Formula & Space group & Functional & Real part of the dielectric constant at a wavelength of 633 nm & Imaginary part of the relative permittivity at 633 nm \\
\hline
HfBi2F11 & No. 72 & r2SCAN & 1.6 & 0.72 \\
ordered NiGa0.5Al0.5 & No. 123 & r2SCAN & 1.3 & 7.3 \\
Rh3AuGe4 & Pm & r2SCAN & 12 & 23 \\
Sn2Rh2Sr & No. 139 & r2SCAN & -0.21 & 14 \\